N2H4 on the clean Ta-terminated (0001) surface of θ-TaN, adsorbed as the whole molecule, 1.12 per square nanometre
functional: vdW-DF2
remark: the surface is metastable, as it has a lower form; at best metastable, as a reacted form is lower in r2SCAN+rVV10
shortest N_ads–Ta_surf bond distance: 2.38 Å